DFT results

Compound, Case, Theory, Remark, Largest change in C-N bond length on adsorption [Å]
"SiH2(NEt2)2 adsorbed on hydroxylated monoclinic ZrO2(-111), with 4.5 bridging OH per nm²", "coverage 0.75 per nm², intact", r²SCAN+rVV10, a bond of the surface opens, 0.031
Ta(NMe2)5 adsorbed on bare Mo(110), associative (non-dissociative) adsorption at 0.89 nm⁻², r²SCAN+rVV10, "partly dissociated, with a bond stretched by over 18%; at best metastable, as a reacted form is lower in r2SCAN+rVV10", 0.021